Calculated properties

freestanding Hf0.5Zr0.5O2 membrane with (101) faces and 5 cation layers, derived from the tetragonal P42/nmc polymorph, Miller indices referred to a 3.6 × 3.6 × 5.2 Å cell, alternating Hf and Zr planes, 1 H2O adsorbed per 45 Å² cell on each surface
functional: r2SCAN+rVV10
remark: not checked against measurements; sensitive to the arrangement of H
mean Bader charge of the cations in cation layer 1 from the higher-vacuum-level face: 2.66 e
mean Bader charge of the cations in cation layer 2 from the higher-vacuum-level face: 2.68 e
mean Bader charge of the cations in cation layer 3 from the higher-vacuum-level face: 2.68 e
mean Bader charge of the cations in cation layer 4 from the higher-vacuum-level face: 2.68 e
mean Bader charge of the cations in cation layer 5 from the higher-vacuum-level face: 2.67 e

a free-standing (100) film of 6 cation layers cut from antipolar orthorhombic (Pbca) ZrO2, indexed on a 10.1 × 5.3 × 5.1 Å cell, with 2 HF taken up on each face per 27 Å² cell
functional: r2SCAN+rVV10
remark: not checked against measurements
cation Bader charge averaged over cation layer 1 on both sides (layer 1 = outermost): 2.72 e
cation Bader charge averaged over cation layer 2 on both sides (layer 1 = outermost): 2.68 e
cation Bader charge averaged over cation layer 3 on both sides (layer 1 = outermost): 2.68 e